DFT results

Task: estimate the HSE06 hybrid DFT result for C in place of Si close to the boundary between the SiO2 film and the 4H-SiC(11-20) substrate (d = 2.0 Å from interface 2 into a-SiO2, first shell 1 C / 3 O) (remark: one site in one model; one charge is only metastable; includes a wider rearrangement of the stack; its depth differs with its charge; this method missed its lab check).
Answer: (+2/+1) charge transition level above the VBM of 4H-SiC -0.33 eV, ε(+2/+1) relative to the conduction band minimum of 4H-SiC, measured downward 3.46 eV, (+2/+1) charge transition level above the VBM of amorphous SiO2 1.82 eV and depth of the (+2/+1) defect level below the conduction band edge of amorphous SiO2 5.65 eV